amorphous InGaZnO4 (cooled at 270 K/ps), Zn atom (bonded to 5 O; 2.53 Å from the defect) at an O vacancy holding two H (charge +2; as one H on metal and a hydroxyl; the missing O was bonded to 2 In and 1 Ga; nearest metals Ga at 1.8 Å, In at 2.4 Å, Zn at 2.9 Å, In at 3.0 Å and In at 3.7 Å) by r2SCAN (remark: such values missed their lab check; a learned potential made the glass) => C_Q(⁶⁷Zn) 12.5 MHz, asymmetry parameter of the nuclear quadrupole interaction 0.37